Computed values

[r²SCAN] hcp Ru (11-22)[1-100] symmetric tilt grain boundary containing Ni, most compressed Ru substitutional site, solute coverage 1/0.95 nm⁻² (remark: this method missed its lab check): segregation energy from a substitutional site in bulk Ru (negative if bound) = -0.13 eV